Within RPBE//r²SCAN+rVV10, the reaction HCl(g) → Cl(surface) + 1/2 H2(g) on initially bare Rh(100), after adsorbing 13.9 Cl per nm² (1.15 nm² cell) (remark: r2SCAN+rVV10 missed its lab check; a rebuilt layer, which a real surface needn't reach; r2SCAN+rVV10's magnetism here may be an artefact) is found to have a mean reaction energy between zero coverage and this coverage of -0.03 eV.

Within RPBE//r²SCAN+rVV10, the reaction 1/2 H2(g) → H(surface) on initially clean cubic TaN(100) after adsorption of 1.3 H atoms per nm² (0.77 nm² cell) (remark: not checked against measurements; the starting surface has a lower form) is found to have a mean reaction energy between zero coverage and this coverage of -0.25 eV.

Within rev-vdW-DF2//r²SCAN+rVV10, the reaction H(surface) + HCl(g) → Cl(surface) + H2(g) on diamond(100)-(2×1), with one H on each dimer atom, after replacing 7.9 H per nm² by Cl (1.01 nm² cell) (remark: r2SCAN+rVV10 missed its lab check on metals) is found to have a mean reaction energy between zero coverage and this coverage of 0.67 eV and a mean reaction energy between 4.0 nm⁻² and this coverage of 0.79 eV.

Within r²SCAN+rVV10, the reaction NH2(surface) + 1/2 Br2(g) → Br(surface) + 1/2 N2(g) + H2(g) on partially Br-exchanged GaN(10-10) (6.1 NH2 per nm² replaced by Br), originally with one NH2 on each top Ga and one H on each top N (0.99 nm² cell) (remark: not checked against measurements) is found to have a mean reaction energy between zero coverage and this coverage of -0.41 eV.

The reaction Cl(surface) + HF(g) → F(surface) + HCl(g) on Ge(100)-(2×1) passivated with one Cl per dimer atom, in which 4.7 Cl/nm² have been swapped for F (1.28 nm² cell) was studied in RPBE//r²SCAN+rVV10 (remark: r2SCAN+rVV10 missed its lab check on metals), where its mean reaction energy between zero coverage and this coverage equals 0.25 eV and its mean reaction energy between 3.1 nm⁻² and this coverage equals 0.25 eV.

The reaction H(g) → H(surface) on clean Ru(10-10) surface after uptake of 17.4 H atoms/nm² (0.92 nm² cell) was studied in RPBE//r²SCAN+rVV10 (remark: r2SCAN+rVV10 missed its lab check; r2SCAN+rVV10's magnetism here may be an artefact), where its mean reaction energy between zero coverage and this coverage equals -2.62 eV.

Within rev-vdW-DF2//r²SCAN+rVV10, the reaction N(surface) + 3 HF(g) → 3 F(surface) + NH3(g) on AlN(0001) carrying 0.75 F per outermost Al atom, with 6.0 N/nm² each replaced by 3 F (1.00 nm² cell) (remark: not checked against measurements; a rebuilt layer, which a real surface needn't reach; the polar slab has an unscreened field) is found to have a mean reaction energy between zero coverage and this coverage of -3.88 eV and a mean reaction energy between 4.0 nm⁻² and this coverage of -3.50 eV.